Computed values

Within AM05, the (100) face of Ni2Co2Ru (C2/m, no. 12) (3.6 Å film) (remark: doubtful: it includes the strain energy of another functional's geometry) is found to have a surface energy γ of 2.96 J/m2.